Task: estimate the RPBE result for Ru2PtNi (P4/mmm).
Answer: ΔE_f 0.12 eV per atom

Q: What does PET-MAD-S 1.6+D3(BJ) (machine-learned potential) give for ordered NaTa0.5Nb0.5S3 (Fm-3m)?
A: The ΔE_f is -1.09 eV per atom.

Task: estimate the PBEsol result for Sc5B2N7 (R3m).
Answer: ΔE_f -1.11 eV per atom

Q: What does PBE give for MgRuSn4 (I4/mcm)?
A: The ΔE_f is -0.19 eV per atom.

Q: What does r2SCAN give for Ag4V2O7 (P-3m1)?
A: The ΔE_f is -1.29 eV per atom.

Q: What does PBEsol+D3 give for CaCdZnS3 (P3m1)?
A: The ΔE_f is -1.13 eV per atom.

Q: What does r2SCAN give for Fe15Co (Pm-3m) (remark: doubtful: it includes the strain energy of another functional's geometry)?
A: The ΔE_f is -0.01 eV per atom.

Q: What does SCAN give for FeSb2 (Pnnm) (remark: doubtful: it includes the strain energy of another functional's geometry)?
A: The ΔE_f is 0.05 eV per atom.
When FeSb2 (Pnnm) is measured, the formation enthalpy is -15.1 kJ/mol (298 K).

Q: What does r2SCAN give for IrPtAl2 (P4/mmm) (remark: doubtful: it includes the strain energy of another functional's geometry)?
A: The ΔE_f is -1.00 eV per atom.

Task: estimate the r2SCAN result for HgZn5Se6 (Pm).
Answer: ΔE_f -0.73 eV per atom

Task: estimate the PBE result for ordered MoS0.5Se1.5 (P3m1) (remark: doubtful: it includes the strain energy of another functional's geometry).
Answer: ΔE_f -0.71 eV per atom

Task: estimate the PET-MAD-S 1.6 (machine-learned potential) result for PdTe2 (Pbca) (remark: doubtful: it includes the strain energy of another functional's geometry).
Answer: ΔE_f -0.28 eV per atom
Experiment gives PdTe2 (P-3m1) a formation enthalpy of -75.75 kJ/mol (298.15 K, solution calorimetry).

Q: What does LDA give for BN (P-6m2) (started as WC type) (remark: doubtful: it includes the strain energy of another functional's geometry)?
A: The ΔE_f is 0.95 eV per atom.
As measured, BN (phase not stated) has a formation enthalpy of -252.4 kJ/mol, or -1.308 eV/atom (298 K).

Q: What does RPBE give for GeZrO4 (Pc) (remark: doubtful: it includes the strain energy of another functional's geometry)?
A: The ΔE_f is -2.27 eV per atom.

Task: estimate the r2SCAN+rVV10 result for ordered Sn0.5Ge0.5S (Pmn21) (remark: doubtful: it includes the strain energy of another functional's geometry).
Answer: ΔE_f -0.44 eV per atom

Q: What does LDA give for TiIrNi2Si4 (Pm) (remark: doubtful: it includes the strain energy of another functional's geometry)?
A: The ΔE_f is -0.52 eV per atom.